Simulation summary

[r²SCAN+rVV10] SnAs2Po4 (R-3m): states at the Fermi level = 0.050 per eV per atom